r2SCAN+rVV10 on rescaled rev-vdW-DF2 geometries predicts that outward hopping of O atoms at the NiSi(010) surface with Ni/Si termination (axes b < a < c, the most weakly bound atom of an adsorbed layer of 5.2 O atoms/nm² (3 per cell), with the others left on the surface, from its most stable site 2.15 to 4.3 Å deep to that up to 2.15 Å deep) (remark: not checked against measurements; metastable, as a structure with a displaced host atom lies lower; a whole plane shifted sideways, so it may depend on the slab's size; the saddle leads to a state with a displaced host atom; not the effective barrier, as the route passes a lower minimum that would trap the atom) has a saddle-point energy relative to the initial site, ZPE not included of 0.63 eV.